Simulation summary

As2 Bi1 Sc4 in P2₁/m | r²SCAN | a 3.961 Å | b 12.90 Å | length of lattice vector c 6.635 Å
KNaZnSe2, (001) film, about 8 Å thick (on the ordered crystal's own axes) | r²SCAN | calculated band gap 2.47 eV
MnCo4 in I4/m, (110) surface, 7.7 Å film | BEEF-vdW | work function 4.58 eV
copper(I) dicyanamide in Cmcm, As-for-Cu substitution (As_{Cu}), 1 out of 6 | rev-vdW-DF2 (remark: doubtful: the moment doesn't fit the electron count, so bands are partly filled on this k-mesh) | total spin moment ms of the cell 1.625 Bohr magnetons | maximum atom-resolved spin moment 0.519 Bohr magnetons